First-principles data

| Crystal | Space group | Theory | Result |
|---|---|---|---|
| Gd₂NBr₃ | P1̄ | r²SCAN+rVV10 | mean electron mass 8.10 m_e |
| Li3RhPa2Se6 | C2/m | r²SCAN | net moment 0.17 μB/atom |
| Na2MgGeO4 | Pc | r²SCAN | electron mass (along b) 0.41 m_e; electron mass (at 3° from a) 0.42 m_e; electron mass (at 3° from the normal to the ab plane) 0.43 m_e |
| CsAg₂AtCl₂ | P2₁/m | r²SCAN+rVV10 | field gradient Vzz (Cs) 3.53 ×10²¹ V/m²; field gradient's asymmetry (Cs) 0.47; quadrupole coupling size (Cs) 0.293 MHz; highest NQR line (Cs) 0.061 MHz; field gradient Vzz (Ag) 3.06 ×10²¹ V/m²; field gradient's asymmetry (Ag) 0.23 |
| RhIrPt | P3m1 | r²SCAN | energy of formation 0.01 eV/atom |
| ScRh₄CuIn₂ | P4/mmm | r²SCAN | resistivity times mean free path along worst axis 21.9 ×10⁻¹⁶ Ω m² |
| Sr3Zn2Sn4 | C2/m | r²SCAN | shear modulus 28.4 GPa; Young's modulus 69.2 GPa; Poisson ratio 0.22; density 5.40 g/cm³; hydrostatic bulk modulus 39.0 GPa; universal anisotropy index 0.45 |
| VSbSe₃ | Pnma | r²SCAN+rVV10 | mean field temperature 1240 K; Curie Weiss temperature 1240 K; magnon bandwidth 553 meV |